First-principles data

unsupported 6-cation-layer (100) slab cleaved from ferroelectric o-ZrO2 (Pca21), polar c axis, 1 × (3 O → 2 N) per 26 Å² cell on each surface
functional: one-shot HSE06 on r2SCAN+rVV10 orbitals and geometries
remark: not checked against measurements; the k-mesh can miss a band edge
EA (bulk band edge, mean of both faces): 3.14 eV